{"formula": "SiO₂/Si(001)", "case": "O atom (bonded to 3 Si at 1.76 to 1.85 Å; 1.8 Å from the defect's centre; 4.3 Å into the amorphous SiO2 from the interface) at a Si dangling bond (backed by three O) (charge +1; 3.4 Å into the amorphous SiO2 from the interface) in a stack", "xc": "r²SCAN ΔSCF on HSE06 geometries", "remark": "atoms' shifts narrowly missed their lab check; one small model of the interface", "ΔBE (O 1s, same atom, with defect minus without) [eV]": 2.70}
{"formula": "amorphous SiO2 with 4.1 Si-CH3 per nm²", "case": "Cl atom (in BCl2; bonded to B; one of 2 alike) of reacted BCl3 (split into CH3BCl2 (with CH3 from the slab, with no bond to the surface) and Cl (on Si)), coverage 0.69 per nm²", "xc": "r²SCAN ΔSCF on r²SCAN+rVV10 geometries", "remark": "not checked against measurements; one small patch, and a learned potential made the glass; other products may be lower", "chemical shift ΔE_b of the chlorine 2p3/2 binding energy relative to chlorine bonded to boron in BCl₃ vapour [eV]": -1.50, "Cl 2p3/2 binding-energy shift excluding final-state relaxation, relative to Cl bound to B in gaseous BCl₃ [eV]": -0.83, "Cl 2p3/2 core-level shift minus its initial-state part, relative to Cl bonded to B in gas-phase BCl₃ [eV]": -0.67}
{"formula": "amorphous InGaZnO4", "case": "In atom (bonded to 6 O; 3.08 Å from the defect) at interstitial H (charge +1; as a hydroxyl; nearest metals Ga at 2.5 Å, Zn at 2.5 Å, Zn at 2.5 Å, Zn at 2.6 Å and Ga at 3.0 Å)", "xc": "LAK on r²SCAN geometries", "remark": "such values missed their lab check, which had only other elements; a learned potential made the glass", "¹¹⁵In NQCC (C_Q) [MHz]": -182}
{"formula": "oxygen vacancy in amorphous In–Ga–Zn–O (In:Ga:Zn = 3:2:1)", "case": "174-atom model no. 4", "xc": "HISS + transition-state theory with r²SCAN prefactors", "remark": "a learned potential made the glass; not checked against measurements; corrected for the glass's own relaxation; a lower path may be missing", "log10 of the defect diffusivity in cm²/s, charge +2, 100 °C": -25.2, "log10 of the defect diffusivity in cm²/s, charge +2, 200 °C": -20.1, "log10 of the defect diffusivity in cm²/s, charge +2, 300 °C": -16.8, "log10 of the defect diffusivity in cm²/s, charge +2, 400 °C": -14.4}
{"formula": "adatom of H on free-standing monolayer WS2 (2H) under 2% biaxial tension", "xc": "DFT-HSE06", "q at E_F = E_VBM + E_g/2 [e]": 1, "most positive stable charge state [e]": 1, "most negative stable charge state [e]": 0.00}
{"formula": "gaseous Mo(PF3)2", "case": "name: bis(trifluorophosphine)molybdenum", "xc": "ωB97X-D3(BJ)", "remark": "a ground state's spin is unsure", "central atom–ligand distance d(Mo–P) [Å]": 2.206, "θ_P-Mo-P [deg]": 82}
{"formula": "Cu", "sg": "Fm-3m, #225", "case": "Mn impurity on the (100) surface, one Mn solute per 7.6 Å of ledge, unreconstructed vicinal (9 -1 1) face with ledges along [011] and terraces 11.4 Å across, energy zero taken as Mn embedded mid-terrace in the top layer, replacing one Cu", "xc": "RPBE on rescaled PBEsol geometries", "remark": "not checked against measurements", "site energy for substitution of a step-edge Cu atom [eV]": 0.09, "substitutional site energy at a surface-layer Cu position at the step bottom [eV]": -0.04, "E_site (solute adatom attached to the step, μ_Cu = E_bulk per atom) [eV]": 0.31, "site energy as a terrace adatom (extra Cu atom referenced to the bulk) [eV]": 0.79}
{"formula": "C", "sg": "Fd-3m, #227", "case": "point defect V_C, ground-state structure at each charge state q", "xc": "DD-r²SCAN", "minimum principal component of the elastic dipole tensor, charge state +1, Fermi level at the valence band maximum (positive for expansion) [eV]": -0.5, "middle eigenvalue of the elastic dipole tensor, charge state +1, E_F at the valence band maximum (positive for lattice expansion) [eV]": -0.1, "highest principal component of the elastic dipole tensor, P_max (charge state +1, Fermi level at the valence band maximum, positive for expansion of the host) [eV]": 7.5}
{"formula": "Ti adatom on free-standing graphene with a divacancy", "case": "at its adsorption site", "xc": "r²SCAN+rVV10", "Bader charge on the Ti atom [e]": 1.76, "Hirshfeld moment on Ti [Bohr magnetons]": 0.00, "total magnetic moment [Bohr magnetons]": 0, "distance of closest approach between Ti and C atoms [Å]": 2.06}
{"formula": "gas-phase ion-pair formation e⁻ + Fe(acac) → Fe⁺ + acac⁻ + e⁻", "case": "acac: acetylacetonato", "xc": "r²SCAN-D4//ωB97X-D3(BJ)", "remark": "not checked against measurements; a ground state's spin is unsure", "thermochemical threshold E_th(0 K) [eV]": 8.83}
{"formula": "TaH3Cp2 adsorbed on Si-terminated TaSi2(10-12)", "xc": "rev-vdW-DF2", "remark": "this method missed its lab check", "adsorption energy ΔE_ads (exothermic negative) [eV]": -1.38, "formation energy, ΔE_form, using solid Ta, CH₄ gas and H₂ gas as references [eV]": 9.50}
{"formula": "1.5×10²¹ cm⁻³ Al-doped Si₃Ge (P-4m2 host, Ge-site dopant fraction 12.5%)", "case": "ordered alloy phase, periodic dopants in the neutral charge state, undoped r2SCAN lattice vectors, spin-orbit effects omitted", "xc": "TASK on r²SCAN geometries", "remark": "not checked against measurements", "Fermi level position below the valence band maximum [eV]": 0.439, "E_C − E_F [eV]": 1.142}
{"formula": "HfO2", "sg": "Pca21", "case": "interstitial Ru, in the lowest form on its migration path", "xc": "DFT-r2SCAN", "remark": "a rival form or path lies close; not checked against measurements", "charge-state +2 relaxation volume, Fermi level pinned to the valence band edge [Å^3]": 20.8, "relaxation volume of the defect with charge +2, electron chemical potential at the CBM [Å^3]": 24.3}
{"formula": "Hf₀.₅Zr₀.₅O₂:Sn (Pca2₁, Sn on 12.5% of cation sites)", "case": "stress-free, one Hf₁₄Zr₁₄Sn₄O₆₄ SQS, monodomain, 1 = long axis, 3 = polarization direction with fluorite as the nonpolar reference", "xc": "DFT-PBEsol", "remark": "not checked against measurements", "piezoelectric coefficient d33 [pm/V]": -3.6, "piezoelectric coefficient d31 [pm/V]": -7.6, "piezoelectric coefficient d32 [pm/V]": -1.6, "piezoelectric coefficient d15 [pm/V]": -5.1, "piezoelectric coefficient d24 [pm/V]": 5.9, "d33,f (clamped film, along c) [pm/V]": -5.73}
{"formula": "interstitial molecular H₂ in amorphous indium zinc oxide (In:Zn = 1:1)", "case": "averaged over sites bordering voids", "xc": "r²SCAN + transition-state theory", "remark": "a learned potential made the glass; not checked against measurements", "decimal logarithm of the per-second rate of the lowest-barrier step from H₂ to a metal-bonded H plus a hydroxyl group at 100 °C, charge 0": 7.5, "decimal logarithm of the per-second rate of the lowest-barrier step from H₂ to a metal-bonded H plus a hydroxyl group at 250 °C, charge 0": 8.8, "decimal logarithm of the per-second rate of the lowest-barrier step from H₂ to a metal-bonded H plus a hydroxyl group at 400 °C, charge 0": 9.5}
{"formula": "α-AlF₃(01-12) decorated with a single added AlF₃ unit", "case": "ligand transfer F* + HBr → Br* + HF, which hands Br to the added Al atom (originally bonded to 5 F), periodic surface cell, 1.92 nm² in area", "xc": "HSE06-D3(BJ)//r²SCAN+rVV10", "remark": "not checked against measurements", "E_ads before reaction (negative = bound) [eV]": -0.93, "reaction energy from the separated reactants to the separated products [eV]": 0.23, "energy of the adsorbed products relative to the separated reactants, before desorption [eV]": 0.02, "E_des of the gaseous product [eV]": 0.21}
{"formula": "gaseous GeMe2(OH)2", "case": "name: dihydroxydimethylgermane", "xc": "ωB97X-D3(BJ)", "Hirshfeld atomic charge of Ge [e]": 0.52, "Hirshfeld fragment charge per coordinated methyl group [e]": -0.05, "net charge of each hydroxo group from Hirshfeld population analysis [e]": -0.20}
{"formula": "the reaction Si3H8* + F* → SiH3SiH2SiH2* + HF* on Si-terminated PtSi(011) (axes b < a < c)", "xc": "optB88-vdW//rev-vdW-DF2", "remark": "not checked against measurements", "reaction energy at infinite separation of the adsorbed species [eV]": 0.92}
{"formula": "product complex of the gas-phase reaction MoF6 + Si(OH)(NH2)3 → Mo(OSi(NH2)3)F5 + HF", "case": "singlet; second reactant: a molecular model of a silanol on nitride; surface modeled: silicon nitride", "xc": "ωB97X-D3(BJ)", "molar entropy at 298 K and 1 bar referenced to the isolated reactants [J/(mol K)]": -155.3, "Hirshfeld charge of the first reactant fragment [e]": -0.24}
{"formula": "[Ce(OH)(H₂O)₇]²⁺ = [Ce(OH)₂(H₂O)₅]⁺ + H₂O + H⁺ (aqueous)", "xc": "r²SCAN-D4/SMD//B3LYP-D4 with no outer waters and a literature proton hydration energy", "remark": "the same calculation in ωB97M-V/SMD missed its lab check; the method's mean absolute error on like measurements is 4.0 log units; Ce's f orbital was held fixed, which can move it by several kJ/mol", "pK_a at 25 °C": 9.7}
{"formula": "gaseous SiH3(OAc)", "case": "name: (acetato)silane", "xc": "ωB97X-D3(BJ)", "central atom–ligand distance d(Si–H) [Å]": 1.478, "distance from the Si centre to the nearest ligand O atom [Å]": 1.696, "max. central atom-ligand distance d(Si-O) [Å]": 2.773, "min ∠H-Si-H [deg]": 110, "largest ∠H–Si–H [deg]": 112, "θ_min(H–Si–O) [deg]": 82}
{"formula": "wurtzite ZnO alloyed with Li and In at 8.33% and 8.33% of the cation sites, respectively", "case": "σ = 0, Zn₄₀Li₄In₄O₄₈ SQS (one configuration), lowest path found for P reversal of 48 f.u., no constraint on the path", "xc": "HSE06 on r²SCAN+rVV10 geometries", "remark": "not checked against measurements", "ferroelectric switching energy barrier [meV per formula unit]": 42.1}
{"formula": "Σ3 (771)/(113)[1-10] asymmetric tilt grain boundary in fcc Au", "xc": "DFT-r2SCAN", "closest Au-Au approach [Å]": 2.80}
{"formula": "aqueous silicon oxynitride etch step in which water breaks the Si-O bond of the model cluster Si(NH₂)₃-OSiH₃ with the help of H₃PO₄", "case": "extra explicit waters: 3, etchant: 1 M, mechanism: associative, path: alternative to the lowest found", "xc": "LC-ωPBE-D3(BJ)/SMD//B3LYP-D4", "remark": "this method missed its lab check", "effective activation Gibbs energy at 25 °C (maximum rise above the lowest preceding minimum, reactants included) [kJ/mol]": 102.1}
{"formula": "adsorbate-free W(110)", "case": "surface W atom (bonded to H and 10 W, and to 2 C of the adsorbate; 0.1 Å above the adsorbate-free surface's top heavy atom) beside reacted acetic acid (split into C2H4O (on W) and O (on W)), at a coverage of 0.88/nm²", "xc": "r²SCAN on r²SCAN+rVV10 geometries", "remark": "other products may be lower", "Q_Bader of W (ground state) [e]": 0.24, "final-state Bader charge of W, including the core-hole charge [e]": -0.33}
{"formula": "Ti₂N", "sg": "P4₂/mnm, #136", "case": "interstitial F (Fᵢ) diffusion", "xc": "PBEsol on rescaled r²SCAN geometries", "remark": "not checked against measurements", "migration energy for three-dimensional diffusion excluding zero-point energy [eV]": 2.28, "ZPE-corrected 3D migration barrier (ZPE from r2SCAN) [eV]": 2.31}
{"formula": "Ge(100)-(2×1) surface made up of H–Ge–Ge–OH dimers with all OH groups on one side of the row", "case": "band of the torsion of CH3 bonded to C (mixed with the skeletal bend at N bonded to two C and Hf; 2 modes per cell) at the reacting site after the step O-H* + Hf(NEtMe)4 → O-Hf(NEtMe)3* + HNEtMe, computational cell 1.3 nm² in area", "xc": "DFT-PBEsol", "remark": "not checked against measurements; the product may have lower forms", "I_IR per cell (E ⊥ surface) [km/mol]": 9.1}
{"formula": "Cu₂O(100) slab with 5.6 bridge-bonded OH per nm² (native Cu oxide model)", "case": "reaction HfCp(NMe2)3 → Hf(C5H5)(NMe2)2* + NMe2* (with further changes of bonds; HfCp(NMe2)3 = (cyclopentadienyl)tris(dimethylamido)hafnium), 1.43 nm² periodic slab, gas held at 10 Pa", "xc": "transition-state theory on HSE06-D3(BJ)//r²SCAN+rVV10", "remark": "r2SCAN+rVV10 missed its lab check on sticking probabilities; a lower path may exist; other bonds change too; the product can fall back, so it assumes a further step that takes 1 s; with estimated vibrations", "log₁₀ of the net reaction rate per surface site (s⁻¹) at 150 °C, side reactions ignored": 2.2, "log₁₀ of the net reaction rate per surface site (s⁻¹) at 250 °C, side reactions ignored": 1.0, "log₁₀ of the net reaction rate per surface site (s⁻¹) at 350 °C, side reactions ignored": -0.4, "log₁₀ of the net reaction rate per surface site (s⁻¹) at 450 °C, side reactions ignored": -2.7}
{"formula": "gaseous SnEt2Cl", "case": "name: chlorodiethyltin", "xc": "ωB97M-V//ωB97X-D3(BJ)", "remark": "not checked against measurements", "vertical ionisation energy (VIE) [eV]": 7.69, "adiabatic ionization potential [eV]": 6.76, "vertical electron affinity (VEA) [eV]": 1.63, "EA_adiab [eV]": 2.30, "anion VDE [eV]": 2.70}
{"formula": "rhombohedral YOF", "sg": "R-3m", "case": "W on Y's site", "xc": "DD-RSH-CAM", "minimum W–O interatomic distance in charge state -1 [Å]": 2.05, "magnitude of the W displacement from its lattice site for defect charge -1 [Å]": 0.89, "minimum W–O interatomic distance in charge state -2 [Å]": 2.05, "magnitude of the W displacement from its lattice site for defect charge -2 [Å]": 1.03, "minimum W–O interatomic distance in charge state -5 [Å]": 2.08, "magnitude of the W displacement from its lattice site for defect charge -5 [Å]": 0.65}
{"formula": "first transition state in the aqueous cleavage of the Si-O bond of Si(OH)3-OSiH3 (a cluster model of SiO2) by acid hydrolysis with H3O⁺", "case": "3 further explicit waters, etchant at 1 mol/L, associative path; at this point: Si-O forms and H transfer", "xc": "B3LYP-D4/C-PCM", "Si–O distance to the leaving group [Å]": 1.799, "absolute value of the imaginary frequency [cm^-1]": 264, "Si···O distance for the bond being formed [Å]": 2.013, "attack angle relative to the bond to the leaving group [deg]": 179}
{"formula": "Ta₂N", "sg": "P-3m1, #164", "case": "randomly distributed substitutional Si on Ta sites, defect-to-lattice-site ratio 3.0:100, corresponding to 5% of the tantalum positions", "xc": "DFT-PBEsol", "remark": "many defects may have changed form on relaxing", "typical nearest-neighbour Si–Si separation [Å]": 3.85, "typical d_NN(Si→N) [Å]": 2.01, "typical d_NN(Si→Ta) [Å]": 2.58, "typical nearest-neighbour N–N separation [Å]": 3.02, "typical d_NN(N→Ta) [Å]": 2.15, "typical nearest-neighbour Ta–Ta separation [Å]": 2.94}